Calculated properties

Crystal & Space group & System & Theory & Remark & Result \\
\hline
In2GaSe3 & P-3m1 & in the unit cell of In2GaTe3 & DFT-PBEsol & doubtful & density of states N(E) averaged over approximately EF ± 0.2 eV 0.429 states/eV per atom \\
rock salt silver chloride & - & under +1.12% shear between [110] and [001] & RPBE+D3 & - & strain energy 0.030 meV/atom; shear stress component 0.037 GPa \\
Ta2Si2CGe3 & Cmm2 & - & PET-MAD-S 1.6 (machine-learned potential) & - & lowest zone-center optical phonon frequency (negative if imaginary) 37.61 cm-1 \\
Ba3Ti2ZrO9 & Cmmm & -0.8% (001) biaxial strain & PET-OMat-S+D3(BJ) (machine-learned potential) & - & cell volume per atom 13.4 A^3/atom \\
Al3P2N & - & 2D form & HSE06@PBE & - & calculated smallest direct gap 2.712 eV \\
Co3PdSi4 & R3 & - & GFN1-xTB (tight binding) & - & lowest zone-center optical phonon frequency (negative if imaginary) 121.3 cm-1 \\
TiNF (titanium nitride fluoride) & F-43m & - & WC & - & calculated smallest direct gap 2.289 eV \\
In2AlSb3 & P3m1 & on the lattice of Ga2AlSb3 & PBEsol+D3(BJ) & - & calculated smallest direct gap 0.463 eV \\